DFT results

According to vdW-DF-cx, a sheet of TiSnS4 [P2/m] (2 layers) (remark: doubtful) has a density of electronic states g(E) within roughly 0.2 eV on either side of the Fermi level of 0.138 states/eV per atom. According to r2SCAN meta-GGA, the NbZrN2 (11-20) surface [P-6m2, #187] (t_film = 7.6 Å) has a workfunction of 3.93 eV. At the LAK level, RuCoRh [P3m1, #156] (remark: doubtful: it includes the strain energy of another functional's geometry) shows a mixing energy relative to RuCo2 and RuRh2 in the P-3m1 structure of 57.64 meV per atom. At the DFT (PBEsol) level, InAlSe3 [R3c, #161] shows a cell length a of 6.643 angstrom, a lattice constant c of 17.76 angstrom, a density of 5.559 g/cm³, a ⟨d_NN⟩ of 2.560 angstrom and a minimum atomic pair distance r_min of 2.534 angstrom.